First-principles data

scandium trialuminide (Pm-3m), Mn-on-Sc substitution by DFT-PBEsol => local magnetic moment of the Mn defect atom along the cell's 2.85 μB
moly disilicide (I4/mmm), Mn-on-Si substitution by RPBE => local magnetic moment of the Mn defect atom along the cell's 3.50 μB
elemental rhodium (Fm-3m), Mn on a lattice site by RPBE => local magnetic moment of the Mn defect atom along the cell's 3.27 μB